Calculated properties

At the r2SCAN ΔSCF on HSE06 geometries level, an N atom (bonded to 4 Ga at 1.88 to 2.01 Å; 3.3 Å from the defect's centre; 3.4 Å into the GaN from the interface) at an N vacancy (charge +3; 4.4 Å into the GaN from the interface) in a stack of GaN(1-100)–SiO2 interface structure (remark: atoms' shifts narrowly missed their lab check; one small model of the interface) shows a core-level N 1s binding-energy shift (relative to the same atom without the defect) of 1.42 eV. According to HSE06, Mn at an interstitial site (Mn_i) in zinc-blende SiGe (an ordered alloy, charge 0, spin 3/2, about C3v symmetry, nucleus: Si with 4 Ge at 2.40 Å, 9.91 Å from the atom with the most spin, mean of 3 alike) (remark: the ground state is unsure; the isotropic part lacks core polarization) has a principal ²⁹Si hyperfine value (smallest in size) of 3.53 MHz, a principal ²⁹Si hyperfine value (middle in size) of 3.56 MHz and a principal ²⁹Si hyperfine value (largest in size) of 3.81 MHz. At the r2SCAN+rVV10 level, an F atom (in F3Ti; bonded to Ti; one of 3 alike) of the adsorbed product of the step N-H* + TiF4 → N-TiF3* + HF on TiN(111), with a full layer of NH in the places of the next N (coverage 1.08 per nm²) (remark: an idealized termination; the product may have lower forms) shows a bond length F-Ti of 1.80 Å and a height above the adsorbate-free surface's top heavy atom of 2.5 Å. At the CCSD(T)//ωB97X-D3(BJ) level, the gas-phase dissociative electron attachment e⁻ + SnMe3(NHMe) → SnMe2(NHMe) + CH3⁻ (remark: not checked against measurements) shows a thermochemical threshold energy at 0 K of 2.82 eV. At the HSE06 on r2SCAN geometries level, an O atom (bonded to 3 In and 1 Zn; 2.92 Å from the defect) at an O vacancy with two H 4.3 Å away (charge 0; as two H on metals; the missing O was bonded to 4 In; the metals nearest to the vacant site are In at 2.2 Å, In at 2.7 Å, In at 2.7 Å, In at 2.9 Å and Zn at 3.0 Å) in a-InZnO (In:Zn = 1:2) (remark: such values missed their lab check; a learned potential made the glass; includes a lasting rearrangement of the glass) shows a quadrupole coupling C_Q of ¹⁷O of 2.75 MHz. According to rev-vdW-DF2, CH3OH adsorbed on the (111) face of rhodium with an existing adlayer of 1.9 EtCp/nm² (1.57 nm² cell) has a longest C-H bond length within the adsorbate of 1.11 Å, a C-O bond length within the adsorbate of 1.43 Å and a O-H bond length within the adsorbate of 0.99 Å. At the r2SCAN level, Ga on Zn's site next to a vacancy of In in InGaZnO4 [P2/m] (with its cations ordered, on the In site with 6 O neighbours at a mean 2.19 Å, net spin 1 μB at charge -1 and 0 μB at charge -2) shows a mass-weighted displacement ΔQ between the charge states (-1/-2) of 1.53 amu^½ Å and a largest displacement of an atom between the charge states (-1/-2) of 0.09 Å. At the HSE06 on r2SCAN geometries level, an O atom (bonded to 1 In, 1 Ga and 1 Zn; 3.04 Å from the defect) at an O vacancy with one H 2.1 Å away (charge -1; as H on metal; the missing O was bonded to 2 In and 2 Zn; the metals nearest to the vacant site are In at 1.4 Å, Zn at 2.2 Å, Zn at 2.6 Å, Zn at 2.7 Å and In at 2.7 Å) in amorphous oxide with a metal composition of In:Ga:Zn = 5:1:6 (remark: such values missed their lab check; a learned potential made the glass; the structure isn't a minimum in HSE06; it may ionize in a larger cell; metals trap two of the electrons, and in HSE06 such forms are almost never as stable as charge +1) shows a quadrupole coupling C_Q of ¹⁷O of 5.11 MHz. At the r2SCAN level, an O atom (bonded to 3 Ga; 3.26 Å from the defect) at interstitial H (charge -1; as H on metal; nearest metals Zn at 1.6 Å, Ga at 1.9 Å, Ga at 3.0 Å, Ga at 3.1 Å and Ga at 3.2 Å) in amorphous oxide with a metal composition of In:Ga:Zn = 1:2:1 (remark: not checked against measurements; a learned potential made the glass; usually not the lowest form at this charge; without the cell's charged background, about 0.2 eV higher per unit of positive charge; with the core hole its sign may differ) shows an initial-state O 1s binding-energy shift (relative to its element's mean in the defect-free film) of 0.47 eV and an initial-state O 1s binding-energy shift (relative to the same atom without the defect) of 0.04 eV. According to r2SCAN, the vacancy–Be complex (VAs–BeAl) in zinc-blende aluminum arsenide [No. 216] (charge 0, C3v symmetry, local vibrational mode: the 2nd highest of 2, in a phonon gap) has a share of the mode's kinetic energy (on the defect's Be) of 0.80 and an angle of the motion from a ⟨111⟩ direction (for the defect's Be) of 0 degrees. At the r2SCAN ΔSCF level, a W atom (bonded to 1 H at 1.89 Å, 1 O at 2.33 Å and 6 W at 2.67 to 3.22 Å; bonded to the added H; in the electrode's outer plane) at H on O's site (1.3 Å outside the electrode's outer plane) in a stack of W(110)/a-HfO2/W(110) stack with 6.2 extra O atoms per nm² (remark: atoms' shifts narrowly missed their lab check; one small model of the interface; the stack has a lower, rebuilt form) shows a core-level W 4f7/2 binding energy (from the Fermi level, calibrated to one measured line) of 31.12 eV and a core-level W 4f binding-energy shift (relative to the mean line inside the electrode without the defect) of 0.04 eV. At the transition-state theory on r2SCAN+rVV10 level, a single Pd adatom on bare NiAl(110) (remark: this method missed its lab check on barriers) shows a rate per path of hopping in the easiest direction (25 °C) of 1.1e+06 s⁻¹, a rate per path of hopping in the easiest direction (100 °C) of 2e+07 s⁻¹, a rate per path of hopping in the easiest direction (250 °C) of 5.5e+08 s⁻¹ and a rate per path of hopping in the easiest direction (400 °C) of 3.5e+09 s⁻¹. At the r2SCAN level, cubic BN (F-43m) with O/(O+N) = 3.12% (2.7×10²¹ cm⁻³) (periodic array of neutral dopants, at the undoped r2SCAN lattice, site symmetry -43m) (remark: not checked against measurements) shows a mean nearest-neighbor distance of O of 1.661 Å, a displacement of O from the lattice site of 0.00 Å and a mean nearest-neighbor distance of the replaced atom in the undoped host of 1.563 Å. At the r2SCAN with HSE06 band edges level, Pt incorporated on the In sublattice (PtIn) in InAl3P4 [No. 215] (an ordered alloy, in the growth that favours it most, with chemical potentials relative to the elements of -1.34 eV for Pt and -0.24 eV for In) (remark: the defect may not keep this charge in a larger cell; not checked against measurements) shows a formation energy with Fermi level at valence band top (charge +3) of 2.44 eV. At the r2SCAN molecular dynamics level, the C PKA in silicon carbide (SiC) [No. 186] (4H polytype, on one of the polytype's inequivalent sites, bonded to 4 Si, 192-atom cell at 0 K, kicked about 3° off the line of one of its bonds, away from that neighbour, 68° from pointing at a bonded neighbour, 112° from the c axis, on a line that passes 1.6 Å from the Si atom 3.2 Å ahead) (remark: not checked against measurements) shows a threshold displacement energy (for any lasting damage) of 21.6 eV and a threshold displacement energy (for a Frenkel pair, not necessarily of the struck atom) of 21.6 eV. According to r2SCAN on HSE06 geometries, the vacancy–Al complex (VO–AlHf) in hafnium oxide (HfO2) [No. 29] (charge 0, spin 1/2, on the O site with 4 Hf at a mean 2.18 Å, about C1 symmetry, nucleus: O with 4 Hf at 2.12 to 2.22 Å, 2.21 Å from the atom with the most spin) (remark: the electron may be partly the host's own) has a quadrupole coupling eQVzz/h of ¹⁷O of -1.45 MHz and a net spin on the atom (in its Voronoi cell) of 0.059 electrons.